{"formula": "Hg2Cd3SeS4", "sg": "I-4m2", "case": "(001) surface", "xc": "DFT (r2SCAN)", "specific surface energy [J/m^2]": 0.16}
{"formula": "MgAl2O4 spinel", "case": "(100) surface plane", "xc": "DFT (r2SCAN)", "specific surface energy [J/m^2]": 1.41, "experiment": "MgAl2O4 (spinel, Fd-3m): mean surface energy = 1.8 J/m² (surface enthalpy, average over faces, derived indirectly, oxide melt solution calorimetry)"}
{"formula": "K3OBr", "sg": "Pm-3m", "case": "(211) surface", "xc": "DFT (r2SCAN)", "specific surface energy [J/m^2]": 0.35}
{"formula": "hexagonal Zr5AlSn3", "sg": "P63/mcm", "case": "(10-10) surface plane", "xc": "DFT (r2SCAN)", "specific surface energy [J/m^2]": 1.42}
{"formula": "C11H15BF2", "sg": "P-1", "case": "(10-1) surface", "xc": "r²SCAN+rVV10", "remark": "perhaps lowered by a distortion", "specific surface energy [J/m^2]": 0.14}
{"formula": "orthorhombic Ho3AlC3", "sg": "Pnma", "case": "(201) surface plane", "xc": "DFT (r2SCAN)", "specific surface energy [J/m^2]": 1.44}
{"formula": "orthorhombic ordered Ta0.5Nb1.5Ni", "sg": "Fmm2", "case": "(010) surface plane, NSP calculation", "xc": "DFT (r2SCAN)", "specific surface energy [J/m^2]": 2.69}
{"formula": "tetragonal BeCdSn2P4", "sg": "I-4", "case": "(100) surface plane", "xc": "r²SCAN+rVV10", "specific surface energy [J/m^2]": 0.98}
{"formula": "BaRh3Sn2", "sg": "P6/mmm", "case": "(30-31) surface", "xc": "DFT (r2SCAN)", "specific surface energy [J/m^2]": 1.20}
{"formula": "tetragonal Fe8Al", "sg": "I4/mmm", "case": "(001) surface plane", "xc": "DFT (r2SCAN)", "specific surface energy [J/m^2]": 2.27}
{"formula": "orthorhombic Cu2ZnGeSe2S2", "sg": "Pmn21", "case": "(010) surface plane", "xc": "DFT (r2SCAN)", "specific surface energy [J/m^2]": 0.21}
{"formula": "orthorhombic Ti10Ga3Sb3", "sg": "Fmm2", "case": "(133) surface plane", "xc": "DFT (r2SCAN)", "specific surface energy [J/m^2]": 1.74}
{"formula": "AlPSe2S2", "sg": "C2", "case": "(10-1) surface", "xc": "DFT (r2SCAN)", "specific surface energy [J/m^2]": 0.04}
{"formula": "tetragonal FeCo3Ni3", "sg": "I4mm", "case": "(105) surface plane", "xc": "DFT (r2SCAN)", "specific surface energy [J/m^2]": 2.45}
{"formula": "β-AgGaO2", "case": "(110) surface plane", "xc": "DFT (r2SCAN)", "specific surface energy [J/m^2]": 0.94}
{"formula": "chalcopyrite CdSnP2", "sg": "I-42d", "case": "(110) surface plane", "xc": "r²SCAN+rVV10", "specific surface energy [J/m^2]": 0.83}
{"formula": "A15 V3Si", "sg": "Pm-3n", "case": "(110) surface", "xc": "DFT (r2SCAN)", "specific surface energy [J/m^2]": 2.65}
{"formula": "tetragonal FePd6Au", "sg": "P4/mmm", "case": "(112) surface plane", "xc": "DFT (r2SCAN)", "specific surface energy [J/m^2]": 1.48}
{"formula": "orthorhombic Ni2PdP", "sg": "Cmcm", "case": "(010) surface plane, NSP calculation", "xc": "DFT (r2SCAN)", "specific surface energy [J/m^2]": 1.68}
{"formula": "tetragonal ordered AgGa0.5Al0.5S2", "sg": "I-4", "case": "(100) surface plane", "xc": "DFT (r2SCAN)", "specific surface energy [J/m^2]": 0.80}
{"formula": "monoclinic BaAl4Se7", "sg": "Pc", "case": "(010) surface plane", "xc": "DFT (r2SCAN)", "specific surface energy [J/m^2]": 0.49}
{"formula": "C7H2N2S2F3", "sg": "P-1", "case": "(01-2) surface", "xc": "r²SCAN+rVV10", "specific surface energy [J/m^2]": 0.15}
{"formula": "CaLa2S4", "sg": "I-42d", "case": "(100) surface", "xc": "DFT (r2SCAN)", "specific surface energy [J/m^2]": 0.68}
{"formula": "orthorhombic Pd4TlAs3", "sg": "Imm2", "case": "(101) surface plane", "xc": "DFT (r2SCAN)", "specific surface energy [J/m^2]": 0.64}
{"formula": "tetragonal Ca8Y", "sg": "I4/mmm", "case": "(301) surface plane", "xc": "DFT (r2SCAN)", "specific surface energy [J/m^2]": 0.57}
{"formula": "monoclinic Ba2Ti6O13", "sg": "C2/m", "case": "(20-1) surface plane", "xc": "DFT (r2SCAN)", "specific surface energy [J/m^2]": 0.87}
{"formula": "Hf6TcFe5", "sg": "Immm", "case": "(110) surface, no spin", "xc": "DFT (r2SCAN)", "specific surface energy [J/m^2]": 2.85}
{"formula": "orthorhombic AuGa", "sg": "Pnma", "case": "(210) surface plane", "xc": "DFT (LDA)", "specific surface energy [J/m^2]": 1.05}
{"formula": "cubic AgPF6", "sg": "Fm-3m", "case": "(100) surface plane", "xc": "DFT (r2SCAN)", "remark": "perhaps lowered by a distortion", "specific surface energy [J/m^2]": 0.11}
{"formula": "tetragonal B5H9", "sg": "I4mm", "case": "(110) surface plane", "xc": "DFT (r2SCAN)", "specific surface energy [J/m^2]": 0.01}
{"formula": "FeSi-type OsSi", "sg": "P213", "case": "(111) surface", "xc": "DFT (r2SCAN)", "remark": "may be polar", "specific surface energy [J/m^2]": 2.54}
{"formula": "hexagonal Mg2In", "sg": "P-62m", "case": "(20-21) surface plane", "xc": "DFT (r2SCAN)", "specific surface energy [J/m^2]": 0.67}